| Crystal | Space group | Case | Theory | Remark | Result |
|---|---|---|---|---|---|
| wurtzite AlN | P63mc | Mg on Al's site next to Zr on Al's site, charge +1, spin 1/2, about Cs symmetry, nucleus: Zr with 5 N at 2.03 to 2.91 Å, part of the defect, 5.03 Å from the atom with the most spin | r2SCAN on HSE06 geometries | - | quadrupole coupling eQVzz/h of ⁹¹Zr -14.8 MHz; net spin on the atom (in its Voronoi cell) 0.003 electrons |
| H-covered Si(001)-2×1 | - | neutral Al atom on Si's site, 2.36 nm² cell | RPBE//r2SCAN+rVV10 | r2SCAN+rVV10 missed its lab check; a state is metallic, and so sensitive to the k-mesh | segregation energy from the ninth atomic layer to the top atomic layer (negative if favourable) -0.10 eV; segregation energy from the ninth atomic layer to the second atomic layer (negative if favourable) 0.00 eV; segregation energy from the ninth atomic layer to the third atomic layer (between the dimer rows) (negative if favourable) -0.27 eV; segregation energy from the ninth atomic layer to the third atomic layer (under a dimer row) (negative if favourable) 0.18 eV; segregation energy from the ninth atomic layer to the fourth atomic layer (between the dimer rows) (negative if favourable) -0.12 eV; segregation energy from the ninth atomic layer to the fourth atomic layer (under a dimer row) (negative if favourable) 0.18 eV |